Computed values

## Li4SrLa15Co4O32 (C2)
r2SCAN+U results
heat of formation: -3.14 eV/atom

## HfNiY$_{3}$N$_{5}$ (P$\bar{1}$, no. 2)
r2SCAN results
heat of formation: -1.60 eV/atom

## CoF3 (C2/c)
r2SCAN+U results
heat of formation: -2.13 eV/atom
experiment: CoF3 (R-3c): formation enthalpy -2.01 eV/atom (298 K)

## NiFe2Cl6 (P21)
r2SCAN+U+rVV10 results
heat of formation: -1.16 eV/atom

## ZrGa$_{2}$O$_{5}$ (P2$_{1}$/c, no. 14)
r2SCAN results
heat of formation: -2.65 eV/atom

## Mo$_{2}$Th$_{3}$N$_{7}$ (Pm, no. 6)
r2SCAN results
heat of formation: -1.30 eV/atom

## indium niobium ruthenium sulfide InNbRuS5 (#1)
r2SCAN+rVV10 results
heat of formation: -0.87 eV/atom

## GeNb$_{2}$O$_{7}$ (Cm, no. 8)
r2SCAN+rVV10 results
heat of formation: -2.53 eV/atom

## Ni4PtCu (Amm2)
r2SCAN results
heat of formation: -0.03 eV/atom

## Ti$_{2}$BaO$_{4}$ (C2, no. 5)
r2SCAN+U results
heat of formation: -3.00 eV/atom

## CuBa$_{2}$Te$_{3}$ (P1, no. 1)
r2SCAN results
heat of formation: -1.39 eV/atom

## NbBiSrO$_{5}$ (Cm, no. 8)
r2SCAN results
heat of formation: -2.58 eV/atom